First-principles data

Compound, Symmetry, Case, Method, Result, experimental value
InAlAsSb, Pmm2, -, PBEsol, lowest optical phonon frequency at Γ (imaginary shown as negative) 53.95 cm^-1, -
TiNbRu2, Fm-3m, -, PBEsol, lowest optical phonon frequency at Γ (imaginary shown as negative) 177.7 cm^-1, -
Al2NP, P3m1, -, r2SCAN, lowest optical phonon frequency at Γ (imaginary shown as negative) 159.2 cm^-1, -
Sr2HfZrO6, Fm-3m, -, SevenNet-0 (machine-learned potential), lowest optical phonon frequency at Γ (imaginary shown as negative) -159.9 cm^-1, -
2H-tungsten telluride, -, -, LDA, lowest optical phonon frequency at Γ (imaginary shown as negative) 26.41 cm^-1, -
MnNi2Co, P3m1, -, MEAM (force field), lowest optical phonon frequency at Γ (imaginary shown as negative) 101.9 cm^-1, -
wurtzite boron monophosphide, -, -, PBE, lowest optical phonon frequency at Γ (imaginary shown as negative) 215.4 cm^-1; mean high-frequency relative permittivity 9.132, BP (F-43m): electronic permittivity 7.8 (300 K)
CSi2N4, P21/m, +2% uniaxial strain along [010], LDA, lowest optical phonon frequency at Γ (imaginary shown as negative) -117.7 cm^-1, -